Computed values

Mg3Sc2Ru (P4/mmm, no. 123), Li_Mg center (next to 12 Mg), 1 in every 27 substituted / HSE06 / electronic DOS in a window of about ±0.4 eV centered on the Fermi energy: 0.344 states/eV per atom
infinite-layer SrCuO2 (P4/mmm, no. 123), La_Sr center, 1 in every 8 substituted / r2SCAN+D4+SOC / electronic DOS in a window of about ±0.4 eV centered on the Fermi energy: 0.166 states/eV per atom
Sr5Ga5Bi (P-6m2, no. 187), Pb_Bi center, 1 in every 4 substituted / r2SCAN / electronic DOS in a window of about ±0.4 eV centered on the Fermi energy: 0.245 states/eV per atom
Cu2GeSe3 (Cm, no. 8) / r2SCAN / electronic DOS in a window of about ±0.4 eV centered on the Fermi energy: 0.167 states/eV per atom